Calculated properties

We ran DFT (r2SCAN) on Y2NiZnSi2 (Pmm2, orthorhombic) (remark: metallic, and in good metals electrons carry most of the heat) and found that its κel at 300 K from the Wiedemann–Franz relation is 24 W/(m·K), its bulk-to-shear modulus ratio is 1.66, its longitudinal wave velocity is 5.90 km/s, its S-wave velocity VS is 3.42 km/s, its mean acoustic wave velocity is 3.79 km/s, its Debye temperature (ΘD) is 423 K and its minimum lattice contribution to the thermal conductivity is 1.0 W/(m·K).
We ran DFT (r2SCAN) on TiVMo6 (P4/mmm) (remark: metallic, and in good metals electrons carry most of the heat) and found that its κel at 300 K from the Wiedemann–Franz relation is 120 W/(m·K), its bulk-to-shear modulus ratio is 2.61, its longitudinal wave velocity is 6.33 km/s, its S-wave velocity VS is 3.19 km/s, its mean acoustic wave velocity is 3.58 km/s, its Debye temperature (ΘD) is 429 K and its minimum lattice contribution to the thermal conductivity is 1.1 W/(m·K).
When Ca2Pt2In (C2/c, monoclinic) is calculated with DFT (r2SCAN) (remark: metallic, and in good metals electrons carry most of the heat), the κel at 300 K from the Wiedemann–Franz relation is 24 W/(m·K), the bulk-to-shear modulus ratio is 2.43, the longitudinal wave velocity is 3.73 km/s, the S-wave velocity VS is 1.92 km/s, the mean acoustic wave velocity is 2.15 km/s, the Debye temperature (ΘD) is 226 K and the minimum lattice contribution to the thermal conductivity is 0.53 W/(m·K).
We ran DFT (r2SCAN) on WCo2B4 (Immm, orthorhombic) (remark: metallic, and in good metals electrons carry most of the heat) and found that its κel at 300 K from the Wiedemann–Franz relation is 74 W/(m·K), its bulk-to-shear modulus ratio is 1.65, its longitudinal wave velocity is 7.73 km/s, its S-wave velocity VS is 4.48 km/s, its mean acoustic wave velocity is 4.97 km/s, its Debye temperature (ΘD) is 736 K and its minimum lattice contribution to the thermal conductivity is 2.3 W/(m·K).
We ran DFT (r2SCAN) on C14 CaMg2 (remark: metallic, and in good metals electrons carry most of the heat) and found that its κel at 300 K from the Wiedemann–Franz relation is 59 W/(m·K), its bulk-to-shear modulus ratio is 1.41, its longitudinal wave velocity is 5.98 km/s, its S-wave velocity VS is 3.61 km/s, its mean acoustic wave velocity is 3.99 km/s, its Debye temperature (ΘD) is 390 K and its minimum lattice contribution to the thermal conductivity is 0.79 W/(m·K). In experiments on it, the Debye temperature is 426 K (from elastic constants).
When RuB (Immm) is calculated with DFT (r2SCAN) (remark: metallic, and in good metals electrons carry most of the heat), the κel at 300 K from the Wiedemann–Franz relation is 110 W/(m·K), the bulk-to-shear modulus ratio is 1.95, the longitudinal wave velocity is 7.54 km/s, the S-wave velocity VS is 4.16 km/s, the mean acoustic wave velocity is 4.64 km/s, the Debye temperature (ΘD) is 636 K and the minimum lattice contribution to the thermal conductivity is 1.9 W/(m·K).
We ran DFT (r2SCAN) on HfNb15 (Pm-3m) (remark: metallic, and in good metals electrons carry most of the heat) and found that its κel at 300 K from the Wiedemann–Franz relation is 21 W/(m·K), its bulk-to-shear modulus ratio is 7.26, its longitudinal wave velocity is 4.72 km/s, its S-wave velocity VS is 1.61 km/s, its mean acoustic wave velocity is 1.83 km/s, its Debye temperature (ΘD) is 207 K and its minimum lattice contribution to the thermal conductivity is 0.64 W/(m·K).
When RhIr2Al4 (R-3m) is calculated with DFT (r2SCAN) (remark: metallic, and in good metals electrons carry most of the heat), the κel at 300 K from the Wiedemann–Franz relation is 56 W/(m·K), the bulk-to-shear modulus ratio is 2.30, the longitudinal wave velocity is 5.63 km/s, the S-wave velocity VS is 2.95 km/s, the mean acoustic wave velocity is 3.30 km/s, the Debye temperature (ΘD) is 401 K and the minimum lattice contribution to the thermal conductivity is 1.1 W/(m·K).
We ran DFT (r2SCAN) on Hf2RhAl3 (R-3m, rhombohedral) (remark: metallic, and in good metals electrons carry most of the heat) and found that its κel at 300 K from the Wiedemann–Franz relation is 27 W/(m·K), its bulk-to-shear modulus ratio is 1.54, its longitudinal wave velocity is 5.63 km/s, its S-wave velocity VS is 3.32 km/s, its mean acoustic wave velocity is 3.68 km/s, its Debye temperature (ΘD) is 429 K and its minimum lattice contribution to the thermal conductivity is 1.0 W/(m·K).
When VMo3 (Immm, orthorhombic) is calculated with DFT (r2SCAN) (remark: metallic, and in good metals electrons carry most of the heat), the κel at 300 K from the Wiedemann–Franz relation is 150 W/(m·K), the bulk-to-shear modulus ratio is 2.28, the longitudinal wave velocity is 6.57 km/s, the S-wave velocity VS is 3.46 km/s, the mean acoustic wave velocity is 3.86 km/s, the Debye temperature (ΘD) is 467 K and the minimum lattice contribution to the thermal conductivity is 1.2 W/(m·K).
We ran DFT (r2SCAN) on Y2NiIn8 (P4/mmm, tetragonal) (remark: metallic, and in good metals electrons carry most of the heat) and found that its κel at 300 K from the Wiedemann–Franz relation is 41 W/(m·K), its bulk-to-shear modulus ratio is 2.24, its longitudinal wave velocity is 3.78 km/s, its S-wave velocity VS is 2.00 km/s, its mean acoustic wave velocity is 2.24 km/s, its Debye temperature (ΘD) is 234 K and its minimum lattice contribution to the thermal conductivity is 0.53 W/(m·K).
We ran DFT (r2SCAN) on MgNb3Ru4 (I4/mmm, tetragonal) (remark: metallic, and in good metals electrons carry most of the heat) and found that its κel at 300 K from the Wiedemann–Franz relation is 15 W/(m·K), its bulk-to-shear modulus ratio is 2.29, its longitudinal wave velocity is 6.15 km/s, its S-wave velocity VS is 3.23 km/s, its mean acoustic wave velocity is 3.61 km/s, its Debye temperature (ΘD) is 432 K and its minimum lattice contribution to the thermal conductivity is 1.1 W/(m·K).
When cobalt digermanide (CoGe2) (Cmce, orthorhombic) is calculated with DFT (r2SCAN) (remark: metallic, and in good metals electrons carry most of the heat), the κel at 300 K from the Wiedemann–Franz relation is 40 W/(m·K), the bulk-to-shear modulus ratio is 1.86, the longitudinal wave velocity is 5.59 km/s, the S-wave velocity VS is 3.13 km/s, the mean acoustic wave velocity is 3.48 km/s, the Debye temperature (ΘD) is 429 K and the minimum lattice contribution to the thermal conductivity is 1.1 W/(m·K).
When YPdGa2 (Cmcm) is calculated with DFT (r2SCAN) (remark: metallic, and in good metals electrons carry most of the heat), the κel at 300 K from the Wiedemann–Franz relation is 32 W/(m·K), the bulk-to-shear modulus ratio is 1.93, the longitudinal wave velocity is 4.88 km/s, the S-wave velocity VS is 2.70 km/s, the mean acoustic wave velocity is 3.01 km/s, the Debye temperature (ΘD) is 340 K and the minimum lattice contribution to the thermal conductivity is 0.82 W/(m·K).
We ran DFT (r2SCAN) on Ti2Ir (I4/mmm, tetragonal) (remark: metallic, and in good metals electrons carry most of the heat) and found that its κel at 300 K from the Wiedemann–Franz relation is 78 W/(m·K), its bulk-to-shear modulus ratio is 1.81, its longitudinal wave velocity is 5.68 km/s, its S-wave velocity VS is 3.20 km/s, its mean acoustic wave velocity is 3.56 km/s, its Debye temperature (ΘD) is 427 K and its minimum lattice contribution to the thermal conductivity is 1.1 W/(m·K).
When ZrGaAl2 (I4/mmm, tetragonal) is calculated with DFT (r2SCAN) (remark: metallic, and in good metals electrons carry most of the heat), the κel at 300 K from the Wiedemann–Franz relation is 62 W/(m·K), the bulk-to-shear modulus ratio is 1.27, the longitudinal wave velocity is 6.67 km/s, the S-wave velocity VS is 4.13 km/s, the mean acoustic wave velocity is 4.56 km/s, the Debye temperature (ΘD) is 523 K and the minimum lattice contribution to the thermal conductivity is 1.2 W/(m·K).
When Ta4SnC2P (P-6m2) is calculated with DFT (r2SCAN) (remark: metallic, and in good metals electrons carry most of the heat), the κel at 300 K from the Wiedemann–Franz relation is 29 W/(m·K), the bulk-to-shear modulus ratio is 2.01, the longitudinal wave velocity is 5.25 km/s, the S-wave velocity VS is 2.87 km/s, the mean acoustic wave velocity is 3.20 km/s, the Debye temperature (ΘD) is 390 K and the minimum lattice contribution to the thermal conductivity is 1.0 W/(m·K).
When W2CoIr (P4/mmm, tetragonal) is calculated with DFT (r2SCAN) (remark: metallic, and in good metals electrons carry most of the heat), the κel at 300 K from the Wiedemann–Franz relation is 69 W/(m·K), the bulk-to-shear modulus ratio is 1.84, the longitudinal wave velocity is 5.29 km/s, the S-wave velocity VS is 2.97 km/s, the mean acoustic wave velocity is 3.31 km/s, the Debye temperature (ΘD) is 408 K and the minimum lattice contribution to the thermal conductivity is 1.1 W/(m·K).
When perovskite Sc3AlN is calculated with DFT (r2SCAN) (remark: metallic, and in good metals electrons carry most of the heat), the κel at 300 K from the Wiedemann–Franz relation is 33 W/(m·K), the bulk-to-shear modulus ratio is 1.24, the longitudinal wave velocity is 8.40 km/s, the S-wave velocity VS is 5.24 km/s, the mean acoustic wave velocity is 5.77 km/s, the Debye temperature (ΘD) is 667 K and the minimum lattice contribution to the thermal conductivity is 1.6 W/(m·K).
We ran DFT (r2SCAN) on BaCuIn2Sn (I4mm, tetragonal) (remark: metallic, and in good metals electrons carry most of the heat) and found that its κel at 300 K from the Wiedemann–Franz relation is 33 W/(m·K), its bulk-to-shear modulus ratio is 1.90, its longitudinal wave velocity is 3.50 km/s, its S-wave velocity VS is 1.95 km/s, its mean acoustic wave velocity is 2.17 km/s, its Debye temperature (ΘD) is 217 K and its minimum lattice contribution to the thermal conductivity is 0.46 W/(m·K).
When Ni2RhAl3 (P4/mmm, tetragonal) is calculated with DFT (r2SCAN) (remark: metallic, and in good metals electrons carry most of the heat), the κel at 300 K from the Wiedemann–Franz relation is 87 W/(m·K), the bulk-to-shear modulus ratio is 2.04, the longitudinal wave velocity is 6.78 km/s, the S-wave velocity VS is 3.69 km/s, the mean acoustic wave velocity is 4.12 km/s, the Debye temperature (ΘD) is 532 K and the minimum lattice contribution to the thermal conductivity is 1.5 W/(m·K).
When Fe3AlSi2 (P4/mmm) is calculated with DFT (r2SCAN) (remark: metallic, and in good metals electrons carry most of the heat), the κel at 300 K from the Wiedemann–Franz relation is 87 W/(m·K), the bulk-to-shear modulus ratio is 1.60, the longitudinal wave velocity is 8.29 km/s, the S-wave velocity VS is 4.84 km/s, the mean acoustic wave velocity is 5.37 km/s, the Debye temperature (ΘD) is 729 K and the minimum lattice contribution to the thermal conductivity is 2.1 W/(m·K).
When NbFe6Ge6 (P6/mmm, hexagonal) is calculated with DFT (r2SCAN) (remark: metallic, and in good metals electrons carry most of the heat), the electronic thermal conductivity at 300 K from the Wiedemann–Franz law (PBEsol) is 3.5 W/(m·K), the bulk-to-shear modulus ratio is 1.62, the longitudinal wave velocity is 5.77 km/s, the S-wave velocity VS is 3.36 km/s, the mean acoustic wave velocity is 3.73 km/s, the Debye temperature (ΘD) is 465 K and the minimum lattice contribution to the thermal conductivity is 1.2 W/(m·K).
When Zr4Pd2N (Fd-3m) is calculated with DFT (r2SCAN) (remark: metallic, and in good metals electrons carry most of the heat), the κel at 300 K from the Wiedemann–Franz relation is 4.8 W/(m·K), the bulk-to-shear modulus ratio is 2.69, the longitudinal wave velocity is 5.52 km/s, the S-wave velocity VS is 2.75 km/s, the mean acoustic wave velocity is 3.09 km/s, the Debye temperature (ΘD) is 355 K and the minimum lattice contribution to the thermal conductivity is 0.91 W/(m·K).
We ran DFT (r2SCAN) on La2Ni3Si2 (P21/c, monoclinic) (remark: metallic, and in good metals electrons carry most of the heat) and found that its electronic thermal conductivity at 300 K from the Wiedemann–Franz law (PBEsol) is 4.4 W/(m·K), its bulk-to-shear modulus ratio is 3.40, its longitudinal wave velocity is 4.53 km/s, its S-wave velocity VS is 2.08 km/s, its mean acoustic wave velocity is 2.34 km/s, its Debye temperature (ΘD) is 264 K and its minimum lattice contribution to the thermal conductivity is 0.69 W/(m·K).
When Ti4SiC2As (P-6m2, hexagonal) is calculated with DFT (r2SCAN) (remark: metallic, and in good metals electrons carry most of the heat), the κel at 300 K from the Wiedemann–Franz relation is 26 W/(m·K), the bulk-to-shear modulus ratio is 1.51, the longitudinal wave velocity is 8.08 km/s, the S-wave velocity VS is 4.79 km/s, the mean acoustic wave velocity is 5.30 km/s, the Debye temperature (ΘD) is 670 K and the minimum lattice contribution to the thermal conductivity is 1.8 W/(m·K).
When Mg2Tl (P-62m, hexagonal) is calculated with DFT (r2SCAN) (remark: metallic, and in good metals electrons carry most of the heat), the κel at 300 K from the Wiedemann–Franz relation is 33 W/(m·K), the bulk-to-shear modulus ratio is 2.91, the longitudinal wave velocity is 3.24 km/s, the S-wave velocity VS is 1.57 km/s, the mean acoustic wave velocity is 1.77 km/s, the Debye temperature (ΘD) is 185 K and the minimum lattice contribution to the thermal conductivity is 0.44 W/(m·K).
We ran r2SCAN+rVV10 on Ba2CuSi (R3m, rhombohedral) (remark: metallic, and in good metals electrons carry most of the heat) and found that its κe at 300 K (Wiedemann–Franz, r2SCAN) is 14 W/(m·K), its bulk-to-shear modulus ratio is 2.12, its longitudinal wave velocity is 2.25 km/s, its S-wave velocity VS is 1.21 km/s, its mean acoustic wave velocity is 1.35 km/s, its Debye temperature (ΘD) is 122 K and its minimum lattice contribution to the thermal conductivity is 0.24 W/(m·K).
When Ca2YZn3 (P4/mmm, tetragonal) is calculated with DFT (r2SCAN) (remark: metallic, and in good metals electrons carry most of the heat), the κel at 300 K from the Wiedemann–Franz relation is 27 W/(m·K), the bulk-to-shear modulus ratio is 1.56, the longitudinal wave velocity is 4.39 km/s, the S-wave velocity VS is 2.58 km/s, the mean acoustic wave velocity is 2.86 km/s, the Debye temperature (ΘD) is 296 K and the minimum lattice contribution to the thermal conductivity is 0.64 W/(m·K).
When LaIn2Ge2 (P-3m1, trigonal) is calculated with DFT (r2SCAN) (remark: metallic, and in good metals electrons carry most of the heat), the κel at 300 K from the Wiedemann–Franz relation is 11 W/(m·K), the bulk-to-shear modulus ratio is 2.60, the longitudinal wave velocity is 3.71 km/s, the S-wave velocity VS is 1.87 km/s, the mean acoustic wave velocity is 2.10 km/s, the Debye temperature (ΘD) is 210 K and the minimum lattice contribution to the thermal conductivity is 0.47 W/(m·K).
We ran DFT (r2SCAN) on LaPdGeN (P4/nmm, tetragonal) (remark: metallic, and in good metals electrons carry most of the heat) and found that its κel at 300 K from the Wiedemann–Franz relation is 17 W/(m·K), its bulk-to-shear modulus ratio is 2.53, its longitudinal wave velocity is 4.99 km/s, its S-wave velocity VS is 2.54 km/s, its mean acoustic wave velocity is 2.85 km/s, its Debye temperature (ΘD) is 326 K and its minimum lattice contribution to the thermal conductivity is 0.83 W/(m·K).
We ran DFT (r2SCAN) on Sr2MgIn3 (Cm) (remark: metallic, and in good metals electrons carry most of the heat) and found that its κel at 300 K from the Wiedemann–Franz relation is 19 W/(m·K), its bulk-to-shear modulus ratio is 1.46, its longitudinal wave velocity is 3.74 km/s, its S-wave velocity VS is 2.24 km/s, its mean acoustic wave velocity is 2.48 km/s, its Debye temperature (ΘD) is 237 K and its minimum lattice contribution to the thermal conductivity is 0.47 W/(m·K).